Ti3Fe2In in P4/mmm by DFT (r2SCAN) → calculated E<sub>g</sub> 0.00 eV
RbMg<sub>2</sub>PuCl<sub>8</sub> in P-1 by hybrid DFT (HSE06) → calculated E<sub>g</sub> 3.64 eV
Ta5Te8 in C2/m by hybrid DFT (HSE06) → calculated E<sub>g</sub> 0.00 eV
Ba<sub>6</sub>Sr<sub>7</sub>Ca<sub>16</sub> in Fm-3m by DFT (r2SCAN) → calculated E<sub>g</sub> 0.00 eV
TbErCu2O4 in P-3m1 by hybrid DFT (HSE06) (remark: 4f levels left out) → calculated E<sub>g</sub> 3.94 eV
SnS in P4/nmm by hybrid DFT (HSE06) → calculated E<sub>g</sub> 1.05 eV; vs lab value: SnS (orthorhombic, Pnma): band gap = 1.1 eV (approximate)
Fr<sub>2</sub>CrVS<sub>4</sub> in Fddd by r2SCAN+rVV10 → calculated E<sub>g</sub> 0.57 eV
CsRb<sub>2</sub>BiBr<sub>6</sub> in P2<sub>1</sub>/c by r2SCAN+rVV10 → calculated E<sub>g</sub> 3.95 eV
ClF<sub>3</sub> in Pnma by hybrid DFT (HSE06) → calculated E<sub>g</sub> 4.88 eV
TeS<sub>2</sub>O<sub>8</sub> in C2/m by hybrid DFT (HSE06) → calculated E<sub>g</sub> 3.10 eV
Ti2Fe3Al in P63/mmc by DFT (r2SCAN) → calculated E<sub>g</sub> 0.00 eV
NaAgOsBr<sub>6</sub> in P-31c by hybrid DFT (HSE06) → calculated E<sub>g</sub> 1.26 eV
TlCuZrTe<sub>2</sub>Se in Cmcm by r2SCAN+rVV10 → calculated E<sub>g</sub> 0.07 eV
SrHCl3 in P21/c by hybrid DFT (HSE06) → calculated E<sub>g</sub> 6.88 eV
Al2BiTe4 in I4/m by hybrid DFT (HSE06) → calculated E<sub>g</sub> 1.19 eV
Cs<sub>2</sub>Pb(SO<sub>4</sub>)<sub>2</sub> in R-3m by hybrid DFT (HSE06) → calculated E<sub>g</sub> 5.86 eV